Simulation summary

- gas-phase reaction VCl3(OiPr) → VCl3 + OiPr: a collision-limit estimate on CCSD(T)//PBE0-D3(BJ) (remark: not checked against measurements; the program warned about an electronic state) upper bound on log10(k∞/s⁻¹) at 200 °C -20.8, upper bound on log10(k∞/s⁻¹) at 300 °C -13.8, upper bound on log10(k∞/s⁻¹) at 400 °C -8.8
- Si(111), with one H on each top Si atom, after replacing 7.8 H per nm² by Cl, reaction H(surface) + HCl(g) → Cl(surface) + H2(g), 1.15 nm² cell: rev-vdW-DF2//r²SCAN+rVV10 (remark: r2SCAN+rVV10 missed its lab check on metals) mean ΔE_rxn from zero up to this coverage -0.81 eV, mean ΔE_rxn from 5.2 nm⁻² up to this coverage -0.74 eV
- Al(N(CH3)2)2Cp adsorbed on the Al/Sc-terminated Al3Sc(111) surface: optB88-vdW//rev-vdW-DF2 (remark: the same calculation in rev-vdW-DF2 missed its lab check on binding energies) harmonic-oscillator adsorption free energy at 10 Pa, 200 °C -0.63 eV, harmonic-oscillator adsorption free energy at 10 Pa, 300 °C -0.29 eV, harmonic-oscillator adsorption free energy at 10 Pa, 400 °C 0.03 eV
- an O vacancy with added N near the interface of amorphous Al2O3 on amorphous In3GaZn2O8, 0.6 Å into the amorphous In3GaZn2O8 from interface 2: r²SCAN (remark: one site in one model; a lower structure may be missing; includes a wider rearrangement of the stack; not checked against measurements) defect passivation energy, N2 molecule reference, mid-gap Fermi level of amorphous In3GaZn2O8 (negative = energy released) 1.52 eV, passivation energy relative to NH3 less 3/2 H2, E_F at midgap of amorphous In3GaZn2O8 (negative if exothermic) 2.51 eV
- gas-phase reaction CH3C(CH3)C(CH3)CH3 → CH3C(CH2)C(CH3)CH3 + H: a collision-limit estimate on r²SCAN-D4//PBE0-D3(BJ) with Lindemann falloff (remark: not checked against measurements) lg(k_upper / s⁻¹) at 300 °C, 100 Pa of N2 -13.0
- amorphous Si3N4 with 4.3 NH2 and 4.3 NH per 100 Å² of surface, inhibitor layer of isopropanol (bound by iPrOH → C3H7O* + H*, opening a bond of the surface), 1.16 nm² of surface per supercell: rev-vdW-DF2//r²SCAN+rVV10 (remark: r2SCAN+rVV10 missed its lab check on layers' densities and losses; one more molecule would fit; one patch of a glass that a learned potential made; sensitive to the site; the slab has a lower form; this layer may not form) reaction energy per added molecule from 0.9 to 1.7 per nm² -1.37 eV, reaction energy per added molecule from 1.7 to 2.6 per nm² -0.68 eV
- *CHCHO → *C2H2 + *O over W(110): rev-vdW-DF2 (remark: not checked against measurements) ΔE of reaction with adsorbates at infinite separation -2.63 eV
- the gas-phase protolysis SiH4 + HCl → SiH3Cl + H2: transition-state theory with Eckart tunneling on PW6B95-D3(BJ)//ωB97X-D3(BJ) (remark: the same calculation in ωB97M-V missed its lab check on rates) log₁₀[k_∞(100 °C)/(cm³ molec⁻¹ s⁻¹)] -32.7, log₁₀[k_∞(200 °C)/(cm³ molec⁻¹ s⁻¹)] -28.3, log₁₀[k_∞(300 °C)/(cm³ molec⁻¹ s⁻¹)] -25.4, log₁₀[k_∞(400 °C)/(cm³ molec⁻¹ s⁻¹)] -23.3